Calculated properties

compound  space group  system  theory  remark  O 1s XPS chemical shift vs. the equivalent site in the defect-free crystal [eV]  ΔE_B(O 1s) relative to the perfect-crystal O site average [eV]
InGaZnO4  P2/m  Al on Zn's site next to a vacancy of Zn, Ga and Zn ordered in rows, charge -1, atom: O with 3 In at 2.09 to 2.10 Å, 2.0 Å from the defect  HSE06 ΔSCF on r2SCAN geometries  such values missed their lab check  -1.17  -1.41